Calculations on RuCp2 adsorbed on bare θ-TaN(0001), ending in Ta (molecular adsorption, coverage 1.12 nm⁻²) with vdW-DF2 (remark: partly dissociated, with a bond stretched by over 18%; the surface is metastable, as it has a lower form) yield a shortest bond from adsorbate Ru to surface Ta of 2.62 Å.